DFT results

HSE06+D3(BJ) run on InSb2Te4 in R-3m finished: density of states within about 0.2 eV of the Fermi level = 0.377 states/eV per atom
DFT-LDA run on TaCo5 in Cmmm, (100) surface, 3.6 Å film finished: density of states within about 0.2 eV of the Fermi level = 1.828 states/eV per atom, largest spin moment on one atom = 1.574 μB